{"compound": "amorphous In-Ga mixed oxide with a molar In-to-Ga ratio of 3:1", "system": "O atom (bonded to 3 In and 1 Ga; 3.40 Å from the defect) at interstitial H (charge +1; as a hydroxyl; nearest metals In at 2.7 Å, In at 2.7 Å, In at 2.8 Å, Ga at 3.1 Å and In at 3.5 Å)", "method": "DFT (r2SCAN)", "remark": "such values missed their lab check; a learned potential made the glass", "¹⁷O NMR quadrupolar coupling parameter C_Q [MHz]": 2.68, "η_Q": 0.64}
{"compound": "amorphous phase of InGaZnO4 (270 K/ps quench)", "system": "O atom (bonded to 2 In, 1 Ga and 1 Zn; 3.64 Å from the defect) at interstitial H (charge +1; as a hydroxyl; nearest metals Ga at 2.4 Å, Zn at 2.5 Å, Ga at 3.2 Å, Ga at 3.3 Å and In at 3.4 Å)", "method": "HSE06 on r2SCAN geometries", "remark": "such values missed their lab check; a learned potential made the glass", "¹⁷O NMR quadrupolar coupling parameter C_Q [MHz]": 1.08}
{"compound": "non-crystalline In–Ga–Zn oxide with [In]:[Ga]:[Zn] = 5:1:6", "system": "O atom (bonded to 4 Zn; 3.14 Å from the defect) at interstitial H (charge -1; as a hydroxyl; nearest metals In at 2.7 Å, Zn at 2.7 Å, Ga at 2.8 Å, Zn at 2.8 Å and Zn at 3.3 Å)", "method": "DFT (r2SCAN)", "remark": "such values missed their lab check; a learned potential made the glass; it may ionize in a larger cell; metals trap two of the electrons, and in HSE06 such forms are almost never as stable as charge +1", "¹⁷O NMR quadrupolar coupling parameter C_Q [MHz]": 3.14, "η_Q": 0.82}
{"compound": "amorphous In-Zn oxide (In:Zn = 1:5)", "system": "O atom (bonded to 4 Zn at 1.92 to 2.11 Å), defect-free, quenched sample 5", "method": "r2SCAN with semicore states", "remark": "such values missed their lab check; a learned potential made the glass", "¹⁷O NMR quadrupolar coupling parameter C_Q [MHz]": -2.34}
{"compound": "amorphous In-Ga oxide (In:Ga = 1:5)", "system": "O atom (bonded to 3 Ga at 1.82 to 1.94 Å), defect-free, quenched sample 6", "method": "r2SCAN with semicore states", "remark": "such values missed their lab check; a learned potential made the glass", "¹⁷O NMR quadrupolar coupling parameter C_Q [MHz]": 5.99}
{"compound": "Ga2O3 in the amorphous state", "system": "O atom (bonded to 3 Ga; 3.91 Å from the defect) at interstitial H (charge -1; as a hydroxyl; nearest metals Ga at 2.4 Å, Ga at 2.5 Å, Ga at 2.8 Å, Ga at 3.0 Å and Ga at 3.0 Å)", "method": "LAK on r2SCAN geometries", "remark": "such values missed their lab check; a learned potential made the glass; metals trap two of the electrons; includes a lasting rearrangement of the glass", "¹⁷O NMR quadrupolar coupling parameter C_Q [MHz]": 5.71}
{"compound": "amorphous In-Zn oxide (In:Zn = 2:1)", "system": "O atom (bonded to 2 In and 2 Zn; 3.67 Å from the defect) at an O vacancy holding one H (charge +1; as H on metal; the missing O was bonded to 3 In and 1 Zn; nearest metals In at 2.3 Å, In at 2.4 Å, In at 2.4 Å, Zn at 2.7 Å and In at 2.9 Å)", "method": "DFT (r2SCAN)", "remark": "such values missed their lab check; a learned potential made the glass; the structure isn't a minimum in HSE06; includes a lasting rearrangement of the glass", "¹⁷O NMR quadrupolar coupling parameter C_Q [MHz]": 2.50, "η_Q": 0.50}
{"compound": "amorphous In-Ga mixed oxide with a molar In-to-Ga ratio of 2:1", "system": "O atom (bonded to 3 In and 1 Ga; 3.27 Å from the defect) at an O vacancy (charge 0; the missing O was bonded to 4 In; nearest metals In at 1.6 Å, In at 2.2 Å, In at 2.2 Å, In at 2.6 Å and In at 3.6 Å)", "method": "DFT (r2SCAN)", "remark": "such values missed their lab check; a learned potential made the glass; the sign means little, as η is near 1", "¹⁷O NMR quadrupolar coupling parameter C_Q [MHz]": 0.83, "η_Q": 0.99}
{"compound": "non-crystalline In–Ga–Zn oxide with [In]:[Ga]:[Zn] = 2:1:2", "system": "O atom (bonded to 2 In and 1 Ga; 3.36 Å from the defect) at an O vacancy (charge 0; the missing O was bonded to 2 Ga and 1 Zn; nearest metals Ga at 1.3 Å, Zn at 1.9 Å, Ga at 2.7 Å, Zn at 2.8 Å and In at 3.4 Å)", "method": "DFT (r2SCAN)", "remark": "such values missed their lab check; a learned potential made the glass; includes a lasting rearrangement of the glass", "¹⁷O NMR quadrupolar coupling parameter C_Q [MHz]": 6.76, "η_Q": 0.17}
{"compound": "non-crystalline In–Ga–Zn oxide with [In]:[Ga]:[Zn] = 10:1:1", "system": "O atom (bonded to 2 In, 1 Ga and 1 Zn; 3.03 Å from the defect) at an O vacancy (charge 0; the missing O was bonded to 3 In and 1 Ga; nearest metals Ga at 1.7 Å, In at 1.9 Å, In at 2.4 Å, In at 2.9 Å and In at 3.5 Å)", "method": "HSE06 on r2SCAN geometries", "remark": "such values missed their lab check; a learned potential made the glass", "¹⁷O NMR quadrupolar coupling parameter C_Q [MHz]": 3.29}
{"compound": "amorphous Ga-Zn mixed oxide with a molar Ga-to-Zn ratio of 1:1", "system": "O atom (bonded to 1 Ga and 3 Zn at 1.83 to 2.09 Å), pristine, quenched model 6", "method": "r2SCAN with semicore states", "remark": "such values missed their lab check; a learned potential made the glass", "¹⁷O NMR quadrupolar coupling parameter C_Q [MHz]": -3.36}
{"compound": "non-crystalline In–Ga–Zn oxide with [In]:[Ga]:[Zn] = 3:2:1", "system": "O atom (bonded to 1 In, 2 Ga and 1 Zn at 1.87 to 2.57 Å), pristine, quenched model 8", "method": "r2SCAN with semicore states", "remark": "such values missed their lab check; a learned potential made the glass", "¹⁷O NMR quadrupolar coupling parameter C_Q [MHz]": 2.73}
{"compound": "In2O3 in the amorphous state", "system": "O atom (bonded to 3 In at 2.07 to 2.20 Å), pristine, quenched model 7", "method": "r2SCAN with semicore states", "remark": "such values missed their lab check; a learned potential made the glass", "¹⁷O NMR quadrupolar coupling parameter C_Q [MHz]": 3.74}
{"compound": "amorphous Ga-Zn mixed oxide with a molar Ga-to-Zn ratio of 1:5", "system": "O atom (bonded to 2 Ga and 1 Zn at 1.83 to 2.07 Å), pristine, quenched model 7", "method": "LAK on r2SCAN geometries", "remark": "such values missed their lab check; a learned potential made the glass", "¹⁷O NMR quadrupolar coupling parameter C_Q [MHz]": 5.16}
{"compound": "amorphous In-Ga oxide (In:Ga = 1:2)", "system": "O atom (bonded to 2 In and 2 Ga; 3.26 Å from the defect) at an O vacancy (charge 0; the missing O was bonded to 1 In and 2 Ga; nearest metals Ga at 1.5 Å, In at 1.9 Å, Ga at 2.4 Å, In at 3.2 Å and Ga at 3.6 Å)", "method": "DFT (r2SCAN)", "remark": "such values missed their lab check; a learned potential made the glass", "¹⁷O NMR quadrupolar coupling parameter C_Q [MHz]": 3.23, "η_Q": 0.80}
{"compound": "non-crystalline In–Ga–Zn oxide with [In]:[Ga]:[Zn] = 3:1:1", "system": "O atom (bonded to 3 In and 1 Zn; 3.45 Å from the defect) at an O vacancy (charge +2; the missing O was bonded to 3 In; nearest metals In at 2.4 Å, In at 2.5 Å, In at 3.0 Å, Zn at 3.1 Å and In at 3.2 Å)", "method": "LAK on r2SCAN geometries", "remark": "such values missed their lab check; a learned potential made the glass", "¹⁷O NMR quadrupolar coupling parameter C_Q [MHz]": -2.01}